Calculated properties

Compound & Symmetry & Case & Theory & Remark & Result \\
\hline
LaCuSTe & P2$_1$/c & -0.75% biaxial strain in the (010) plane & PBE+D3 & - & directionally averaged hole effective mass (harmonic mean) 0.281 m₀; elastic strain energy 0.887 meV per atom; half-trace of the in-plane stress tensor (compression negative) -0.887 GPa \\
ordered SrHf$_{0.5}$Zr$_{0.5}$N$_2$ & C2/m & +1.5% uniaxial strain along [100] & GGA-PBEsol & - & V/N 14 Å3/atom \\
NaErS$_2$ & R$\bar{3}$m & - & GGA-PBE & - & net magnetic moment μ 0.7 Bohr magnetons per atom \\
Co3Ni3Cd2N2 & Pmmm & +3% uniaxial strain along [100] & GGA-PBEsol & - & DOS within ~0.2 eV of E$_F$ 0.852 states/eV per atom; spin polarization near the Fermi level -42.79 %; maximum spin magnetic moment on a single atom 0.990 μB; elastic strain energy 8.190 meV per atom; uniaxial stress (tension positive) 7.704 GPa \\
GePb2O6 & C2 & - & GGA-PBEsol & doubtful: it includes the strain energy of another functional's geometry & ΔH$_f$ -1.1 eV atom⁻¹ \\
Mo6PbS8 & R-3 & - & LDA & - & ΔH$_f$ -0.9 eV atom⁻¹ \\
RuNiAl$_2$ & P2$_1$ & - & r²SCAN & doubtful: it includes the strain energy of another functional's geometry & ΔH$_f$ -0.6 eV atom⁻¹ \\
Sr$_2$TiNbO$_6$ & P4/mmm & +0.8% biaxial strain in the (100) plane & CHGNet 0.3.0 (machine-learned potential) & - & elastic strain energy 1.295 meV per atom; half-trace of the in-plane stress tensor (compression negative) 1.933 GPa \\